First-principles data

- La13Zn2 (space group P-1), neutral Zn vacancy, 30-atom cell, La-rich: GGA-PBEsol defect formation enthalpy ΔH_f 0.68 eV
- BaNiCu2 (space group R3m), neutral Ni vacancy, 32-atom cell, from the pure elements: r²SCAN defect formation enthalpy ΔH_f 0.60 eV